DFT results

At the optB88-vdW//r²SCAN+rVV10 level, the reaction [C5H7O2]* + Hf(NMe2)4 → NMe2* + [C5H7O2]Hf(NMe2)3* (Hf(NMe2)4 = tetrakis(dimethylamido)hafnium) at a full inhibitor layer of acetylacetone (enol) (bound by Hacac + OH* → C5H7O2* + H2O; 3.0 per nm²) on hydroxylated m-ZrO$_{2}$(-111) surface (4.5 bridging OH/nm²) (1.33 nm² cell) (remark: not checked against measurements; from a constrained structure, not a true saddle) shows a ΔE$_{TS}$ (vs. separated reactants) of 3.31 eV and a reaction barrier from the adsorbed state of 4.10 eV.

According to r²SCAN ΔSCF, an O atom (neighbours Ga at 1.83 Å (which has 5 O), Ga at 1.86 Å (4 O), In at 2.37 Å (3 O); 3.74 Å from the defect) at an O vacancy holding one H (charge -1; as H on metal; the missing O was bonded to 1 In and 3 Ga; nearest metals In at 2.0 Å, Ga at 2.1 Å, Ga at 2.2 Å, Ga at 2.4 Å and Ga at 3.2 Å) in amorphous In-Ga mixed oxide with a molar In-to-Ga ratio of 1:2 (remark: not checked against measurements; a learned potential made the glass; metals trap two of the electrons, and in HSE06 such forms are almost never as stable as charge +1; without the cell's charged background, about 0.2 eV higher per unit of positive charge) has an O 1s core-level shift (CLS) from the mean O binding energy in the pristine film of -0.33 eV.

At the r²SCAN+rVV10 level, the reaction Hf(NO3)4 → HfN4O12* (with its ring open) at a full inhibitor layer of butanethiol (bound by BuSH → C4H9S* + ½ H2; 5.7 per nm²) on clean Ru(0001) (1.57 nm² cell) (remark: an unconfirmed saddle; the inhibitors move aside, over an unknown barrier) shows a Bader partial charge on the reacting O atom in the transition-state structure of -0.87 e and a Bader partial charge on the reacting N atom in the transition-state structure of 0.40 e.

According to HISS, a peroxide O-O dimer (self-trapped holes, defect charge +2) in amorphous In-Zn-O (5:1 In:Zn) (on atoms within a few Å of an O site at the top of the valence band, originally bonded to Zn at 1.87 Å, Zn at 1.88 Å, In at 2.07 Å, Fermi level at the conduction band minimum, against the perfect film) (remark: a learned potential made the glass; not checked against measurements, and a related check on crystals missed; one site in one model) has an energy required to form the defect in charge state +2 of 3.06 eV.

At the r2SCAN level, an O atom (bonded to 1 Ga and 3 Zn; 3.77 Å from the defect) at an O vacancy (charge 0; the missing O was bonded to 2 In, 1 Ga and 1 Zn; nearest metals In at 1.8 Å, Zn at 1.9 Å, Ga at 2.2 Å, In at 2.7 Å and Zn at 3.2 Å) in am-InGaZnO$_{4}$ (remark: not checked against measurements; a learned potential made the glass; with the core hole its sign may differ) shows an initial-state contribution to the O 1s binding energy shift from the average over O atoms in the defect-free film of 0.17 eV and an O 1s binding energy shift in the initial-state approximation, relative to the same atom without the defect of -0.01 eV.

At the DD-r²SCAN level, C on O's site next to interstitial H in HfZrO4 in Pc (an ordered alloy, in its lowest form at each charge) (remark: not checked against measurements) shows a ΔV$_{rel}$ (q = +1, E$_{F}$ = E$_{V}$) of 6.4 Å3, a charge-state +1 relaxation volume, Fermi level pinned to the conduction band edge of 8.6 Å3, a strain derivative of the defect formation energy, dE_f/dε, for biaxial tension in the (001) plane, q = +1, E$_{F}$ at the VBM of -93 meV/% and a dE_f/dε (uniaxial stress ∥ [100], tensile ε > 0, q = +1, E$_{F}$ = E$_{VBM}$) of 11 meV/%.

According to r²SCAN+rVV10, tricarbonyl(2,3-dimethylbutadiene)ruthenium adsorbed on amorphous Ta$_{2}$O$_{5}$ with 4.7 OH per 100 Å² of surface (1.27 nm² cell) (remark: not checked against measurements; one patch of a glass that a learned potential made; the slab has a lower form) has a molecular E$_{ads}$, negative for exothermic adsorption of -1.17 eV.

According to PBE0-D3(BJ)//ωB97X-D3(BJ), dissociative electron capture by gaseous GeFI$_{2}$ to give GeI$_{2}$ + F⁻ (remark: not checked against measurements) has a minimum energy thermochemically required for the reaction at 0 K of 0.18 eV.

According to rev-vdW-DF2//PBE0-D3(BJ), the gas-phase reaction WO2Br → WOBr + O (remark: not checked against measurements) has a reaction enthalpy at 298 K of 744.7 kJ/mol.

According to r²SCAN+rVV10, bis(ethylcyclopentadienyl)ruthenium adsorbed on a full inhibitor layer of chlorotrimethylsilane (bound by SiMe3Cl → SiC3H9* + Cl*; 2.2 per nm²) on bare TiN(100) (1.78 nm² cell) (remark: not checked against measurements) has a molecular E$_{ads}$, negative for exothermic adsorption of -0.78 eV.

At the r²SCAN+rVV10 level, In_3/α-Al$_{2}$O$_{3}$(0001) (clean surface) (lowest form found, unreacted with the surface) (remark: this method missed its lab check; the flat form isn't level) shows a per-atom dissociation energy of the supported cluster into isolated adatoms of 0.27 eV, a detachment energy of one atom to an isolated adatom of 0.24 eV and an average binding energy per atom of the supported cluster, free-atom reference (positive = bound) of 2.06 eV.

At the ωB97M-V//ωB97X-D3(BJ) level, the gas-phase dissociative electron attachment e⁻ + RuCpH(CO) → RuH(CO)⁻ + Cp (remark: not checked against measurements; a ground state's spin is unsure) shows a minimum energy thermochemically required for the reaction at 0 K of 2.74 eV.

According to scalar-relativistic Hartree-Fock, an isolated pair of neutral Mg and Nb atoms (lowest electronic state found, classical scattering by the repulsive part of the potential, by centre-of-mass energy) (remark: not checked against measurements) has a transport cross-section σ$_{tr}$ at E = 100 eV of 3.77 Å², a transport cross-section σ$_{tr}$ at E = 300 eV of 2.08 Å², a transport cross-section σ$_{tr}$ at E = 1000 eV of 1.00 Å² and a transport cross-section σ$_{tr}$ at E = 3000 eV of 0.469 Å².

At the ωB97M-V//ωB97X-D3(BJ) level, gaseous GaCl3(NCMe) (name: (acetonitrile)trichlorogallium) shows a Ga-centred 4s character of the orbital holding the additional electron in the fragmented anion of 36 %, a Cl-centred 3p character of the orbital holding the additional electron in the fragmented anion of 34 %, a Ga-centred 4p character of the orbital holding the additional electron in the fragmented anion of 23 %, a contribution from outside the free atoms' occupied shells to the added electron's orbital in the fragmented anion of 6 % and an RMS radius of the excess-electron orbital in the fragmented anion of 2.0 Å.

According to transition-state theory on rev-vdW-DF2//r²SCAN+rVV10, trimethylgallium adsorbed on a full inhibitor layer of butanethiol (bound by BuSH → C4H9S* + ½ H2; 5.9 per nm²), less one molecule per cell, on clean Mo(110) (1.54 nm² cell, gas at 10 Pa) (remark: not checked against measurements; with estimated vibrations) has a log10(equilibrium coverage) of the molecularly adsorbed species at 250 °C, as a fraction of sites and with reactions neglected of -9.4.

According to r2SCAN, substitutional Cr on the Al site in cubic AlNi in Pm-3m has an Ω$_{rel}$ (supercell size: 216 sites) of 1.6 Å3, a d$_{min}$(defect–Ni) of 2.52 Å, a Bader charge of the Cr defect atom of 0.69 e and a μ_Cr of the defect atom (local, > 0 if aligned with the cell moment) of 3.03 μB.

At the rev-vdW-DF2 level, HCHO on the Mo/Si-terminated (110) surface of tetragonal MoSi$_{2}$ (remark: this method missed its lab check on binding energies) shows an adsorption Gibbs free energy ΔG$_{ads}$(T, p) at T = 200 °C and p = 10 Pa, harmonic approximation of -0.60 eV, an adsorption Gibbs free energy ΔG$_{ads}$(T, p) at T = 300 °C and p = 10 Pa, harmonic approximation of -0.33 eV and an adsorption Gibbs free energy ΔG$_{ads}$(T, p) at T = 400 °C and p = 10 Pa, harmonic approximation of -0.06 eV.

At the rev-vdW-DF2 level, monoclinic C$_{5}$Nb$_{6}$ (remark: not checked against measurements) shows a harmonic formation enthalpy at 298 K of -0.699 eV/atom.

According to r2SCAN, an O atom (bonded to 2 In and 1 Ga; 3.20 Å from the defect) at interstitial H (charge -1; as H on metal; nearest metals Ga at 1.6 Å, In at 2.5 Å, Zn at 3.3 Å, Zn at 3.3 Å and In at 3.3 Å) in amorphous In-Ga-Zn oxide (In:Ga:Zn = 2:2:1) (remark: not checked against measurements; a learned potential made the glass; usually not the lowest form at this charge; without the cell's charged background, about 0.2 eV higher per unit of positive charge; with the core hole its sign may differ) has an initial-state contribution to the O 1s binding energy shift from the average over O atoms in the defect-free film of 0.26 eV and an O 1s binding energy shift in the initial-state approximation, relative to the same atom without the defect of 0.00 eV.

At the ωB97X-D3(BJ) level, gaseous GeCl2Br⁻ (singlet, anion of: bromodichlorogermyl radical) shows a r(Ge-Cl) (center to ligand) of 2.283 Å, a Ge–Br interatomic distance of 2.457 Å, a θ_Br-Ge-Cl of 97 ° and a chlorine–germanium–chlorine angle of 97 °.

At the HSE06-D3(BJ)//r²SCAN+rVV10 level, the reaction ZnCl2(THF)* + THF(g) → ZnCl2(THF)2* at a top Zn atom (originally bonded to 3 O) on bare (10-10) surface of wurtzite ZnO (1.34 nm² cell) (remark: not checked against measurements; a state may be metastable) shows a reaction energy of the ligand uptake step of -0.73 eV.

At the HISS level, interstitial hydrogen near the interface between amorphous Al$_{2}$O$_{3}$ and the underlying amorphous InGaZn$_{4}$O$_{7}$ (1.7 Å into the amorphous InGaZn4O7 from interface 2, bonded to 1 O at charge +1, bonded to 2 Zn at charge -1) (remark: one site in one model; its depth differs with its charge; the same calculation in HSE06 missed its lab check) shows a U_eff (q = 0) of -3.96 eV.

At the transition-state theory on optB88-vdW//r²SCAN+rVV10 level, butanethiol adsorbed on Si(100)-(2×1) with one Si–OH and one Si–H per dimer and all Si–OH sites along the same edge of the row (1.18 nm² cell, gas at 10 Pa) (remark: not checked against measurements) shows a log10(equilibrium coverage) of the molecularly adsorbed species at 250 °C, as a fraction of sites and with reactions neglected of -7.0.

According to HSE06, Si on In's site next to interstitial O in bixbyite In2O3 in Ia-3 (in its lowest form at each charge) (remark: not checked against measurements) has a ΔV$_{rel}$ (q = +2, E$_{F}$ = E$_{V}$) of -2.4 Å3 and a charge-state +2 relaxation volume, Fermi level pinned to the conduction band edge of 9.5 Å3.